First-principles data

Crystal & Space group & Case & Theory & CBM depth below vacuum [eV] \\
\hline
SnGeO$_{4}$(110) surface & No. 109 & 9.2-Å-thick slab & PBEsol & 6.29 \\